| formula | system | functional | remark | ⁶⁹Ga A-tensor eigenvalue of least magnitude [MHz] | intermediate-magnitude principal value of the ⁶⁹Ga hyperfine tensor [MHz] | ⁶⁹Ga principal hyperfine coupling constant (largest in magnitude) [MHz] |
|---|---|---|---|---|---|---|
| monoclinic gallium sesquioxide | Ge-C pair (Ge_Ga–C_O), charge 0, spin 1/2, on the Ga site with 4 O at a mean 1.84 Å and the O site with 3 Ga at a mean 1.87 Å, about C1 symmetry, nucleus: Ga with 1 C at 1.93 Å and 5 O at 1.97 to 2.20 Å, 1.93 Å from the atom with the most spin | HSE06 | the isotropic part lacks core polarization | -182 | -195 | -197 |
| gallium mononitride | Mn-In pair (Mn_Ga–In_Ga), charge -1, spin 5/2, about Cs symmetry, nucleus: Ga with 4 N at 1.89 to 1.96 Å, 3.24 Å from the atom with the most spin, mean of 2 alike | HSE06 | the isotropic part lacks core polarization | 9.14 | 9.88 | 11.3 |